Simulation summary

RuSbAs [Pmn21]
functional: DFT (r2SCAN)
vibrational Helmholtz free energy at 50 K: 34 meV/atom
vibrational Helmholtz free energy at 100 K: 31 meV/atom
vibrational Helmholtz free energy at 200 K: 15 meV/atom
vibrational Helmholtz free energy at 298 K: -11 meV/atom
vibrational Helmholtz free energy at 600 K: -135 meV/atom
vibrational Helmholtz free energy at 1000 K: -358 meV/atom

YAgTeSe [P21]
functional: r2SCAN and r2SCAN+rVV10
remark: signs depend on the cell's orientation
electro-optic coefficient r22: 2.17 pm/V
electro-optic coefficient r43: 1.65 pm/V
electro-optic coefficient r61: -1.38 pm/V
electro-optic coefficient r32: 1.32 pm/V
electro-optic coefficient r12: -0.94 pm/V
electro-optic coefficient r63: -0.43 pm/V

YIn(PO4)2 [I-4m2]
functional: DFT (r2SCAN)
elastic stiffness constant C11: 263 GPa
elastic stiffness constant C12: 33.3 GPa
elastic stiffness constant C13: 114 GPa
elastic stiffness constant C33: 391 GPa
elastic stiffness constant C44: 74.8 GPa
elastic stiffness constant C66: 20.4 GPa

CaV2O4 [C2221]
functional: r2SCAN+U and HSE06
ε_s: 15.0